[HSE06 on r2SCAN geometries] amorphous In-Ga oxide (In:Ga = 2:1), Ga atom (bonded to 4 O; 2.77 Å from the defect) at an O vacancy holding one H (charge -1; as H on metal; the missing O was bonded to 3 In and 1 Ga; nearest metals In at 1.7 Å, Ga at 2.2 Å, In at 2.2 Å, Ga at 2.5 Å and Ga at 3.5 Å) (remark: such values missed their lab check; a learned potential made the glass; metals trap two of the electrons, and in HSE06 such forms are almost never as stable as charge +1; the sign means little, as η is near 1): ⁷¹Ga quadrupolar coupling constant C_Q = -15.3 MHz
[harmonic transition-state theory on rev-vdW-DF2] HCN* → CH* + N* on Ir(111) (remark: this method missed its lab check on barriers): log10 kf(200 °C) in s⁻¹ = 4.4, log10 kf(300 °C) in s⁻¹ = 5.9, log10 kf(400 °C) in s⁻¹ = 7.0, lg(k_rev/s⁻¹) at 300 °C, site-normalised, unit coverages = -1.9, common logarithm of the reaction probability per molecule striking the surface from the gas at 300 °C = 0.0
[HSE06 ΔSCF on r2SCAN+rVV10 geometries] H-terminated Si(100)-(2×1) (one H per dimer atom), Cl atom (in ClMoO2; bonded to Mo) of the adsorbed product of the step Si-H* + MoO2Cl2 → Si-MoO2Cl* + HCl, surface coverage 0.85 nm⁻² (remark: not checked against measurements; the product may have lower forms; less sure, as electrons probably drifted into a level that the hole pulls down): Cl 2p3/2 binding energy shift relative to Cl bonded to Mo in gas-phase MoO2Cl2 = -2.52 eV
[r2SCAN] Ir2Si-terminated MnP-type IrSi(101) / 7 atomic planes of N-terminated rock-salt TiN(111) / Ir2Si-terminated MnP-type IrSi(101) junction, bottom/middle/top, surface cell ratio 4:14:4, ε_max = 1.5%, in-plane rotation of close-packed rows between adjacent crystals 9° (lower interface), 9° (upper interface), leads co-oriented (remark: this method missed its lab check; an idealized interface): work of adhesion (between the lower IrSi and the TiN) = 1.96 J/m², Wad between TiN and the overlying IrSi = 1.95 J m⁻²